Computed values

Calculations on a neutral missing Hf atom in C49 hafnium digermanide (30-site supercell, μ_Hf at the Hf-rich limit) with PBEsol yield a formation energy of 2.44 eV.